DFT results

Compound  Symmetry  Method  Result
iridium trifluoride (IrF3)  R-3c  r²SCAN  elastic compliance sum S11 + S12 at 0 K 16.2 1/TPa; elastic compliance S13 at 0 K -9.60 1/TPa; elastic compliance S33 at 0 K 21.8 1/TPa
chalcopyrite zinc germanium nitride  -  r²SCAN  elastic compliance sum S11 + S12 at 0 K 4.23 1/TPa; elastic compliance S13 at 0 K -2.38 1/TPa; elastic compliance S33 at 0 K 6.52 1/TPa
V3B2  P4/mbm  r²SCAN  elastic compliance sum S11 + S12 at 0 K 1.68 1/TPa; elastic compliance S13 at 0 K -0.48 1/TPa; elastic compliance S33 at 0 K 2.37 1/TPa
ordered W0.5Mo0.5Se2  P-6m2  r2SCAN+rVV10  elastic compliance sum S11 + S12 at 0 K 4.36 1/TPa; elastic compliance S13 at 0 K -1.37 1/TPa; elastic compliance S33 at 0 K 24.5 1/TPa
tetratin triphosphide (Sn4P3)  R-3m  r²SCAN  elastic compliance sum S11 + S12 at 0 K 7.34 1/TPa; elastic compliance S13 at 0 K -2.35 1/TPa; elastic compliance S33 at 0 K 13.9 1/TPa
wurtz-stannite AgCd2GaS4  -  r²SCAN  elastic compliance S11 at 0 K 19.0 1/TPa; elastic compliance S22 at 0 K 19.1 1/TPa; elastic compliance S33 at 0 K 13.7 1/TPa; elastic compliance S12 at 0 K -8.92 1/TPa; elastic compliance S13 at 0 K -4.41 1/TPa; elastic compliance S23 at 0 K -4.46 1/TPa
BaCr2As2  I4/mmm  r²SCAN  elastic compliance sum S11 + S12 at 0 K 13.8 1/TPa; elastic compliance S13 at 0 K -7.57 1/TPa; elastic compliance S33 at 0 K 21.5 1/TPa
CrB-type VB  Cmcm  r²SCAN  elastic compliance S11 at 0 K 2.13 1/TPa; elastic compliance S22 at 0 K 1.59 1/TPa; elastic compliance S33 at 0 K 1.69 1/TPa; elastic compliance S12 at 0 K -0.35 1/TPa; elastic compliance S13 at 0 K -0.46 1/TPa; elastic compliance S23 at 0 K -0.10 1/TPa
CuAu-ordered In0.5Ga0.5P  P-4m2  r²SCAN  elastic compliance sum S11 + S12 at 0 K 8.64 1/TPa; elastic compliance S13 at 0 K -4.10 1/TPa; elastic compliance S33 at 0 K 12.4 1/TPa
beta-tantalum  P4_2/mnm  r²SCAN  elastic compliance sum S11 + S12 at 0 K 3.34 1/TPa; elastic compliance S13 at 0 K -1.63 1/TPa; elastic compliance S33 at 0 K 4.76 1/TPa
BBaBiO4  Pnma  r²SCAN  elastic compliance S11 at 0 K 19.3 1/TPa; elastic compliance S22 at 0 K 5.68 1/TPa; elastic compliance S33 at 0 K 16.7 1/TPa; elastic compliance S12 at 0 K -0.81 1/TPa; elastic compliance S13 at 0 K -8.16 1/TPa; elastic compliance S23 at 0 K -1.63 1/TPa
CuAu-ordered GaSb0.5As0.5  -  r2SCAN+rVV10  elastic compliance sum S11 + S12 at 0 K 9.49 1/TPa; elastic compliance S13 at 0 K -4.16 1/TPa; elastic compliance S33 at 0 K 13.6 1/TPa
Cu3Ni  Cmmm  r²SCAN  elastic compliance S11 at 0 K 6.27 1/TPa; elastic compliance S22 at 0 K 12.8 1/TPa; elastic compliance S33 at 0 K 6.56 1/TPa; elastic compliance S12 at 0 K -5.33 1/TPa; elastic compliance S13 at 0 K 1.00 1/TPa; elastic compliance S23 at 0 K -5.63 1/TPa
10H-zinc sulfide  P6_3mc  r²SCAN  elastic compliance sum S11 + S12 at 0 K 6.25 1/TPa; elastic compliance S13 at 0 K -1.90 1/TPa; elastic compliance S33 at 0 K 8.06 1/TPa
ZrO2  P42/nmc  r²SCAN  elastic compliance sum S11 + S12 at 0 K 1.77 1/TPa; elastic compliance S13 at 0 K -0.37 1/TPa; elastic compliance S33 at 0 K 3.63 1/TPa
ferroelectric lithium tantalate  R3c  r²SCAN  elastic compliance sum S11 + S12 at 0 K 4.26 1/TPa; elastic compliance S13 at 0 K -1.23 1/TPa; elastic compliance S33 at 0 K 4.32 1/TPa
CaZnSn  P63mc  r²SCAN  elastic compliance sum S11 + S12 at 0 K 7.85 1/TPa; elastic compliance S13 at 0 K -3.11 1/TPa; elastic compliance S33 at 0 K 17.2 1/TPa
GaInO3  R-3  r²SCAN  elastic compliance sum S11 + S12 at 0 K 2.51 1/TPa; elastic compliance S13 at 0 K -1.05 1/TPa; elastic compliance S33 at 0 K 4.31 1/TPa
1T-zirconium ditelluride  P-3m1  r2SCAN+rVV10  elastic compliance sum S11 + S12 at 0 K 11.9 1/TPa; elastic compliance S13 at 0 K -3.65 1/TPa; elastic compliance S33 at 0 K 30.9 1/TPa
beta-silicon triboride  -  r²SCAN  elastic compliance S11 at 0 K 3.47 1/TPa; elastic compliance S22 at 0 K 2.72 1/TPa; elastic compliance S33 at 0 K 2.87 1/TPa; elastic compliance S12 at 0 K -0.35 1/TPa; elastic compliance S13 at 0 K -0.55 1/TPa; elastic compliance S23 at 0 K -0.46 1/TPa
η-AuSn4  Ccce  r²SCAN  elastic compliance S11 at 0 K 15.9 1/TPa; elastic compliance S22 at 0 K 19.8 1/TPa; elastic compliance S33 at 0 K 14.3 1/TPa; elastic compliance S12 at 0 K -7.41 1/TPa; elastic compliance S13 at 0 K -3.22 1/TPa; elastic compliance S23 at 0 K -5.99 1/TPa
Cu4P10Sn  R3m  r²SCAN  elastic compliance sum S11 + S12 at 0 K 6.11 1/TPa; elastic compliance S13 at 0 K -0.60 1/TPa; elastic compliance S33 at 0 K 5.53 1/TPa
C40 TiSi2  P6222  r²SCAN  elastic compliance sum S11 + S12 at 0 K 2.68 1/TPa; elastic compliance S13 at 0 K -0.25 1/TPa; elastic compliance S33 at 0 K 2.47 1/TPa
tetragonal rutile tin dioxide  -  r²SCAN  elastic compliance sum S11 + S12 at 0 K 3.18 1/TPa; elastic compliance S13 at 0 K -1.10 1/TPa; elastic compliance S33 at 0 K 3.09 1/TPa
CaGe2Ni  Cmcm  r²SCAN  elastic compliance S11 at 0 K 9.86 1/TPa; elastic compliance S22 at 0 K 10.7 1/TPa; elastic compliance S33 at 0 K 9.51 1/TPa; elastic compliance S12 at 0 K -3.41 1/TPa; elastic compliance S13 at 0 K -0.46 1/TPa; elastic compliance S23 at 0 K -4.99 1/TPa
Cu3Sn  P6_3/mmc  r²SCAN  elastic compliance sum S11 + S12 at 0 K 6.13 1/TPa; elastic compliance S13 at 0 K -2.82 1/TPa; elastic compliance S33 at 0 K 7.40 1/TPa
Ni3N  P6322  r²SCAN  elastic compliance sum S11 + S12 at 0 K 3.61 1/TPa; elastic compliance S13 at 0 K -2.06 1/TPa; elastic compliance S33 at 0 K 5.73 1/TPa
BaCr2O4  Pmmn  r2SCAN+U  elastic compliance S11 at 0 K 5.23 1/TPa; elastic compliance S22 at 0 K 4.07 1/TPa; elastic compliance S33 at 0 K 4.85 1/TPa; elastic compliance S12 at 0 K -0.76 1/TPa; elastic compliance S13 at 0 K -1.49 1/TPa; elastic compliance S23 at 0 K -0.85 1/TPa
AsCuGa2Te2  I-4m2  r2SCAN+rVV10  elastic compliance sum S11 + S12 at 0 K 11.2 1/TPa; elastic compliance S13 at 0 K -5.81 1/TPa; elastic compliance S33 at 0 K 16.9 1/TPa
Gd2O5Ti  Pnma  r²SCAN  elastic compliance S11 at 0 K 7.00 1/TPa; elastic compliance S22 at 0 K 5.81 1/TPa; elastic compliance S33 at 0 K 6.86 1/TPa; elastic compliance S12 at 0 K -1.42 1/TPa; elastic compliance S13 at 0 K -2.40 1/TPa; elastic compliance S23 at 0 K -2.38 1/TPa
2H-cuprous ferrite  P6_3/mmc  r2SCAN+U  elastic compliance sum S11 + S12 at 0 K 4.20 1/TPa; elastic compliance S13 at 0 K -1.08 1/TPa; elastic compliance S33 at 0 K 2.75 1/TPa
S2Sc2Se  Immm  r²SCAN  elastic compliance S11 at 0 K 8.32 1/TPa; elastic compliance S22 at 0 K 6.79 1/TPa; elastic compliance S33 at 0 K 14.3 1/TPa; elastic compliance S12 at 0 K -1.07 1/TPa; elastic compliance S13 at 0 K -2.58 1/TPa; elastic compliance S23 at 0 K -2.34 1/TPa